r2SCAN + SOC gives mobile holes (h⁺) in As1 Pd1 Y1 in Pnma, no. 62 (remark: The undoped crystal's own electrons and holes change the coefficient by 10 μV/K or more up to 10¹⁹ per cm³ at 300 K, up to 10²⁰ at 600 K and up to 10²⁰ at 900 K, and the second set's often at heavier doping and lower temperature too. Those values, of which some even have their sign reversed, hang on the gap, and on giving electrons and holes the same relaxation time. r2SCAN can close a real gap. HSE06 gives these bands a gap of 0.02 eV) a max. power factor/τ (Seebeck magnitude ≥ 100 μV/K, T = 300 K) of 4.6 ×10¹⁰ W/(m K² s).
r2SCAN gives Ir1 O6 Sc3 in R-3, no. 148 a specific isochoric heat capacity cv at T = 298 K of 0.445 J g⁻¹ K⁻¹.